First-principles data

the gas-phase addition MoOF4 + BCl3 → Mo(BCl2O)ClF4
functional: PW6B95-D3(BJ)//ωB97X-D3(BJ)
remark: not checked against measurements
ΔHr(T = 298 K): 2.5 kJ/mol

amorphous gallium-zinc oxide (1:5 Ga:Zn), Zn atom (bonded to 3 O; 3.73 Å from the defect) at an O vacancy (charge 0; the missing O was bonded to 4 Zn; nearest metals Zn at 1.4 Å, Zn at 1.9 Å, Zn at 1.9 Å, Ga at 3.3 Å and Zn at 3.5 Å)
functional: r2SCAN
remark: not checked against measurements; a learned potential made the glass; with the core hole its sign may differ
initial-state ΔBE(Zn 1s) vs. the Zn mean in the defect-free film: 0.88 eV
defect-induced initial-state shift in the Zn 1s binding energy of the same atom: -0.14 eV

Ta_Mo defect 0.6 Å beneath the Si-terminated (110) surface of Mo3Si
functional: RPBE on rescaled rev-vdW-DF2 geometries
remark: the same calculation in rev-vdW-DF2 missed its lab check on pure metals
ΔE_sub (Ta from Ta(s), Mo to Mo(s)): -0.45 eV
segregation energy E_seg with respect to the same type of site at a depth of 4.1 Å (negative if this site is favoured): -0.30 eV

Ag at the coincidence interface of Cu(111) with Ta-terminated rock-salt TaN(111), one solute atom per 0.72 nm², matched at 13:9 surface cells, rotated by 13.9°, TaN strained by -2.3% and -2.3%
functional: r2SCAN
remark: this method missed its lab check; an idealized interface, with no sites tried inside the TaN; the partner has distorted; the conductor would break within itself first
Rice-Wang ΔW_sep per solute, solute retained on the cleaved TaN surface (< 0 embrittling): -0.84 eV
ΔW_sep (solute on the TaN fracture surface): -0.19 J/m²